Calculated properties

MS1 gives BaSrPdPtH8 (Cm) an alloy formation enthalpy from the C2/m parent compounds Ba2PdPtH8 and Sr2PdPtH8 of 1.951 meV/atom.